DFT results

Formula	Space group	System	Theory	Remark	Result
gaseous In(NH2)(NHtBu)2	-	name: amidobis(tert-butylamido)indium	ωB97X-D3(BJ)	-	Hirshfeld charge q(In) 0.64 e; Hirshfeld charge of the amido ligand -0.25 e; Hirshfeld charge on each tert-butylamido ligand -0.19 e
As1 Ge1 Se1	Pnna, no. 52	ruthenium in an interstitial position	r2SCAN+rVV10 with HSE06 band edges	a lower state may be missing; the guest may have taken a host atom's site; less sure for a partly filled d or f shell; a charge may not be stable	triple acceptor level (2-/3-) below E<sub>c</sub> 0.09 eV
monoclinic HfO<sub>2</sub>(001)/amorphous SiO<sub>2</sub> stack	-	Hf atom (bonded to 6 O at 2.03 to 2.24 Å and 1 Si at 3.08 Å; 2.1 Å from the defect's centre; 1.0 Å into the monoclinic HfO2 from the interface) at an O vacancy (charge 0; 0.6 Å into the amorphous SiO2 from the interface) in a stack	r2SCAN ΔSCF on HSE06 geometries	atoms' shifts narrowly missed their lab check; one small model of the interface; the frozen core made Hf's shifts 21% too large in test molecules	ΔE<sub>B</sub>(Hf 4f) relative to the average inside defect-free monoclinic HfO<sub>2</sub> 0.29 eV
amorphous In-Zn oxide (In:Zn = 1:3)	-	O atom (bonded to 1 In and 3 Zn; 3.26 Å from the defect) at an O vacancy holding one H (charge +1; as H on metal; the missing O was bonded to 4 Zn; nearest metals Zn at 1.9 Å, Zn at 2.0 Å, Zn at 2.0 Å, Zn at 3.0 Å and Zn at 3.5 Å)	DFT (r2SCAN)	not checked against measurements; a learned potential made the glass; without the cell's charged background, about 0.2 eV higher per unit of positive charge; with the core hole its sign may differ	initial-state O 1s core-level binding energy shift relative to the O average in the defect-free film 0.02 eV; change in the atom's initial-state O 1s binding energy on introducing the defect 0.15 eV
anion-substituted WZ Al<sub>0.67</sub>Sc<sub>0.33</sub>N ([As] = 8.33% of anions)	-	fully relaxed, one Al<sub>32</sub>Sc<sub>16</sub>N<sub>44</sub>As<sub>4</sub> SQS, uniform switching through the layered hexagonal (P6_3/mmc) structure	HSE06 on r2SCAN+rVV10 geometries	not checked against measurements	transition-state energy for polarization switching, relative to the initial polar state 209.8 meV per formula unit
O out-diffusion at the Cu(111) surface	-	O coverage 5.9 nm⁻² (3 per cell), least strongly bound atom, lowest-energy site at depth 2.15–4.3 Å → lowest-energy subsurface site at depth ≤ 2.15 Å, others stay on the surface	rev-vdW-DF2 + harmonic transition-state theory	not checked against measurements; metastable, as a structure with another adatom moved lies lower; a lower minimum on the inner side makes the barrier from there higher; the saddle leads to a state with another adatom moved	decadic logarithm of the 200 °C rate coefficient in s⁻¹ 7.6; decadic logarithm of the 300 °C rate coefficient in s⁻¹ 8.5; decadic logarithm of the 400 °C rate coefficient in s⁻¹ 9.1
cyclo-[CH(CH<sub>2</sub>CH<sub>3</sub>)CH<sub>2</sub>CH<sub>2</sub>CH<sub>2</sub>CH<sub>2</sub>] on Al-terminated NiAl(100)	-	-	optB88-vdW//rev-vdW-DF2	the same calculation in rev-vdW-DF2 missed its lab check on binding energies	harmonic free energy of adsorption at 10 Pa and 200 °C 0.55 eV; harmonic free energy of adsorption at 10 Pa and 300 °C 0.80 eV; harmonic free energy of adsorption at 10 Pa and 400 °C 1.04 eV
bare (100) surface of TiC	-	ordered monolayer of the amine C8H19N (R-NH2 → RNH2*, R = octyl), 5.36 × 10¹⁴ molecules/cm², 1 per cell	optB88-vdW on rev-vdW-DF2 geometries	not checked against measurements	average reaction energy per adsorbate (uncoated surface and gas as reference, negative = favourable) -1.69 eV